DFT results

compound	system	functional	remark	In 1s binding energy shift without final-state effects, relative to the In average in the defect-free film [eV]	initial-state ΔBE(In 1s) vs. the same atom without the defect [eV]
InGaZnO4 in a low-density amorphous state at 5.53 g/cm³	In atom (bonded to 5 O; 3.87 Å from the defect) at interstitial H (charge -1; as H on metal; nearest metals Zn at 1.7 Å, In at 1.9 Å, Zn at 2.9 Å, In at 2.9 Å and In at 3.4 Å)	DFT-r2SCAN	not checked against measurements; a learned potential made the glass; usually not the lowest form at this charge; without the cell's charged background, about 0.2 eV higher per unit of positive charge; with the core hole its sign may differ	-0.24	-0.32